ωB97M-V//ωB97X-D3(BJ) run on gas-phase dissociation Se(NMe2)⁻ → Se⁻ + NMe2 (remark: not checked against measurements) finished: dissociation energy at 0 K = 1.87 eV
transition-state theory on ωB97M-V//r2SCAN+rVV10 run on amorphous Si3N4 film surface with NH2 and NH site densities of 4.3 and 4.3 nm⁻², respectively, reaction N-[C4H8O]* + Mo(NtBu)2(NMe2)2 → N-Mo(NtBu)2(NMe2)* + [C4H8O]NMe2* (Mo(NtBu)2(NMe2)2 = bis(tert-butylimido)bis(dimethylamido)molybdenum) at a full inhibitor layer of butanal (bound by butanal → C4H8O*; 0.9 per nm²), lateral cell area 1.16 nm², under 10 Pa of gas (remark: not checked against measurements; crowded by its periodic images; from a constrained structure, not a true saddle; its edge-sharing tetrahedra may be unusually reactive; one patch of a glass that a learned potential made; the final products' energy is unknown; the slab has a lower form; with estimated vibrations) finished: log10 of the net rate per site in s⁻¹, ignoring competing reactions (150 °C) = -54.4, log10 of the net rate per site in s⁻¹, ignoring competing reactions (250 °C) = -44.7, log10 of the net rate per site in s⁻¹, ignoring competing reactions (350 °C) = -38.2
r2SCAN+rVV10 run on a shorted capacitor of tetragonal (P4mm) BaTiO3 (001) between Al(001) electrodes, 17 cation planes thick, ending in TiO2, fcc Al strained to fit the film, abrupt single-domain model (remark: not checked against measurements) finished: out-of-plane strain in the film's middle (relative to the bulk at the same in-plane lattice) = -0.3 %, mean out-of-plane polar cation-anion offset in the bulk = 0.14 Å
PBEsol + Boltzmann transport run on one nitrogen atom per cell adsorbed on Si-terminated fluorite NiSi2(111), cut leaving the top layer 0.78 Å over a (Ni) layer, lateral cell area 151 Å² (remark: the same calculation in r2SCAN missed its lab check on pure metals) finished: diffuseness 1 - p of electron scattering (share of drift momentum lost, 0 if specular) = 0.550, added resistivity times thickness per surface of a thick film = 15.57 μΩ cm nm, diffuse-scattering cross-section per defect = 7.8 Å², rise in resistivity times thickness over the clean surface's, scaled to one defect per nm² = 2.22 μΩ cm nm
DD-RSH-CAM run on Al7BN8 (Cm, no. 8), point defect Y_B, ordered phase of the alloy (remark: this charge state isn't settled) finished: distance from the Y atom to its nearest neighbour, N (charge +1) = 2.17 Å, displacement of the Y atom from the lattice site (charge +1) = 0.16 Å, distance from the Y atom to its nearest neighbour, N (charge 0) = 2.19 Å, displacement of the Y atom from the lattice site (charge 0) = 0.18 Å, distance from the Y atom to its nearest neighbour, N (charge -2) = 2.18 Å, displacement of the Y atom from the lattice site (charge -2) = 0.17 Å
r2SCAN-D4//ωB97X-D3(BJ) run on electron-impact cracking of Co(CO)2(NO)(PH3) gas to Co(CO)2(PH3)⁺ + NO + 2e⁻ (remark: not checked against measurements) finished: thermochemical threshold energy at 0 K = 9.68 eV
HSE06 run on O at an interstitial site in amorphous In-Ga-Zn oxide (In:Ga:Zn = 5:1:6 at. ratio), site whose q = 0 optimized structure is a peroxide, cation distances 2.04 Å (Zn) and 2.22 Å (In) for one O, 2.36, 2.44 and 2.47 Å (all In) for the other, n-type limit with EF at the CBM, ½O2 reservoir (remark: a learned potential made the glass; not checked against measurements, and a related check on crystals missed; one site in one model; includes a lasting rearrangement of the glass) finished: formation energy (charge -2) = -0.72 eV
HSE06 on r2SCAN+rVV10 geometries run on tetragonal (P42/nmc) HfO2:Al with Al at a cation-site fraction of 12.5% and compensating V_O at an O-site fraction of 3.12%, polar-phase (001) in-plane lattice, ε∥ = -2%, this phase in its lowest-energy epitaxial orientation, single quasirandom Hf28Al4O62 supercell (remark: not checked against measurements; the tetragonal cell is distorted, and is tetragonal only on average) finished: computed band gap (counting any defect levels) = 5.9 eV
rev-vdW-DF2 run on unmodified copper (100), ordered monolayer of the phosphonic acid C18H39O3P (R-PO(OH)2 → RPO3* + H2, R = octadecyl), molecular coverage 5.26 nm⁻², 2 per periodic cell (remark: this kind of calculation missed its lab check; such tilts were far too large) finished: mean tilt of the tails from the surface normal = 28.5 degrees
r²SCAN run on W at the Rh/β-Si3N4 coincidence phase boundary, (111) plane of Rh against (0001) plane of β-Si3N4, lowest-energy site, one solute atom per 1.56 nm², 25:3 surface unit cell match, twist angle 30°, Si3N4 strain 2% and 2% (remark: an idealized interface, with no sites tried inside the Si3N4) finished: shortest W-Rh distance from the solute = 2.64 Å, Bader charge of the W solute = 1.22 e, Hirshfeld magnetic moment of the W solute = 0.00 μB, Voronoi volume of the W solute = 13.5 Å³
ωB97M-V/SMD//B3LYP-D4 run on H3PO4-induced Si–O bond scission in Si(CH3)3–OSiH3 (low-k OSG cluster model) in water, 3 additional explicit water molecules, 1 M etchant, direct pathway without adduct formation (remark: this method missed its lab check) finished: Gibbs energy of the reactant complex relative to the separated reactants (25 °C) = 26.8 kJ/mol, Gibbs energy of the transition state relative to the separated reactants (Si-O forms, Si-O breaks and 3 H transfers, 25 °C) = 104.7 kJ/mol, Gibbs energy of the product complex relative to the separated reactants (25 °C) = 13.9 kJ/mol
B3LYP-D4/C-PCM run on first transition state in the aqueous cleavage of the Si-N bond of Si(OH)3-N(SiH3)2 (a cluster model of silicon nitride) by HF with H3PO4, 3 further explicit waters, etchant at 1 mol/L, its parts already together, associative path; at this point: Si-F forms finished: Si-N distance (bond to the leaving group) = 1.762 Å, magnitude of the imaginary frequency = 144 cm-1, Si-F distance (forming bond) = 2.115 Å, angle between the forming bond and the bond to the leaving group = 177 degrees
rev-vdW-DF2 run on reaction 3 MoCl5(g) + 6 SiH3CH3(g) → Mo3Si(s) + 5 SiCl3CH3(g) + 17/2 H2(g) + CH4(g) (remark: this method missed its lab check, putting depositions too far uphill) finished: electronic reaction energy = -12.78 eV, reaction free energy with each gas at 1 bar (200 °C) = -15.18 eV, reaction free energy with each gas at 1 bar (300 °C) = -15.63 eV, reaction free energy with each gas at 1 bar (400 °C) = -16.10 eV
PBEsol run on antipolar orthorhombic (Pbca) ZrO2 with Y on 6.25% of the cation sites and Nb on 6.25% of the cation sites, clamped to the polar phase's (001) plane at -2% biaxial strain, in its own lowest orientation, one quasi-random Zr28Y2Nb2O64 cell (remark: not checked against measurements) finished: shortest edge of the pseudocubic cell = 4.957 Å, middle edge of the pseudocubic cell = 5.156 Å, longest edge of the pseudocubic cell = 5.256 Å
optB88-vdW on rev-vdW-DF2 geometries run on unmodified ruthenium (0001), ordered monolayer of the alkyne C20H38 (R-C≡CH → RCC* + ½ H2, R = octadecyl), molecular coverage 4.54 nm⁻², 2 per periodic cell (remark: this kind of calculation missed its lab check; such changes were mostly too negative; noisy by about 0.05 eV) finished: change in work function on coating = -1.33 eV
optB88-vdW//rev-vdW-DF2 run on CH2CCCHCHCH* + O* -> CH2CCCHCHC* + OH* on Rh (211) (remark: the same calculation in rev-vdW-DF2 missed its lab check) finished: activation barrier from the separately adsorbed reactants = 1.23 eV
HSE06 on r2SCAN+rVV10 geometries run on antiparallel bilayer HfSe2 with AbC AcB stacking, stacking listed bottom to top, anions in uppercase (remark: not checked against measurements) finished: computed band gap = 1.2 eV
r²SCAN run on Mg and Hf co-doped wurtzite AlN (16.7% and 16.7% of cation sites, respectively), stress-free, single Al32Mg8Hf8N48 special quasirandom structure, lowest-barrier path found without constraints for polarization reversal in 48 formula units (remark: not checked against measurements) finished: switching barrier = 60.8 meV per formula unit
LAK on r2SCAN geometries run on underdense amorphous InGaZnO4 of density 5.24 g/cm³, O atom (bonded to 2 In and 2 Ga; 3.19 Å from the defect) at an O vacancy (charge +2; the missing O was bonded to 2 In and 2 Zn; nearest metals Zn at 2.3 Å, Zn at 3.1 Å, In at 3.1 Å and In at 3.2 Å) (remark: such values missed their lab check; a learned potential made the glass) finished: quadrupole coupling C_Q of ¹⁷O = 2.43 MHz
TASK run on P on Si's site with added H near the interface of HfO2/SiO2 on Si0.75Ge0.25(001) strained to Si, 3.1 Å inside Si0.75Ge0.25 from interface 1, the top Si0.75Ge0.25 (001) surface capped by SiO2 (remark: one site in one model; shallow levels aren't counted; the passivant doesn't stay bonded at the defect) finished: stable charge across the gap of Si0.75Ge0.25 = 0.00 e
HSE06 on r2SCAN geometries run on amorphous 2:2:1 indium-gallium-zinc oxide, In atom (bonded to 5 O and 1 H; to 6 O without the defect; 1.93 Å from the defect) at interstitial H (charge -1; as H on metal; nearest metals Zn at 1.9 Å, In at 1.9 Å, In at 2.1 Å, In at 3.2 Å and In at 3.3 Å) (remark: such values missed their lab check, which had only other elements; a learned potential made the glass; usually not the lowest form at this charge) finished: quadrupole coupling C_Q of ¹¹⁵In = -151 MHz
rev-vdW-DF2//r2SCAN+rVV10 run on HBr adsorption on fluorinated monoclinic HfO2(001), bridging F coverage 7.6 nm⁻², adsorbed as the whole molecule, 0.95 per square nanometre (remark: not checked against measurements; one of several forms of this termination; the surface is metastable, as it has a lower form; at best metastable, as a reacted form is lower in r2SCAN+rVV10) finished: adsorption energy (negative if bound) = -0.49 eV
LC-ωPBE-D3(BJ)/SMD//B3LYP-D4 run on the aqueous cleavage of the Si-C bond of Si(OH)3-CH(SiH3)2 (a cluster model of SiC or SiCO) by acid hydrolysis with H3O⁺, 3 further explicit waters, etchant at 1 mol/L, dissociative path (remark: this method missed its lab check; no saddle was found, so a constrained structure stands in for it; probably too high, as the hydronium must stay beside the bond) finished: Gibbs energy of the third transition state relative to the separated reactants (Si-O forms, 25 °C) = 145.2 kJ/mol
HSE06 on r2SCAN geometries run on amorphous Ga2O3, Ga atom (neighbours O at 1.83, 1.91, 1.91, 1.92 and 2.15 Å; nearest metal Ga at 2.96 Å; 4.05 Å from the defect) at an O vacancy (charge +1; the missing O was bonded to 3 Ga; nearest metals Ga at 1.7 Å, Ga at 2.0 Å, Ga at 2.3 Å, Ga at 3.1 Å and Ga at 3.2 Å) (remark: not checked against measurements; a learned potential made the glass; this method's Ga and In couplings were 30 to 70% too small in two measured radicals; the isotropic part lacks core polarization; this form is never the stable one in HSE06) finished: isotropic ⁶⁹Ga hyperfine coupling = 34.9 MHz, principal ⁶⁹Ga hyperfine value (smallest in size) = 33.6 MHz, principal ⁶⁹Ga hyperfine value (middle in size) = 33.7 MHz, principal ⁶⁹Ga hyperfine value (largest in size) = 37.5 MHz